Simulation summary

We ran revTPSS on Rb2KNaS6 (Cm) (remark: doubtful: the cell and its end members may not have kept one structure) and found that its mixing energy relative to RbKS3 and RbNaS3 in the Cmc21 structure is 13.31 meV/atom.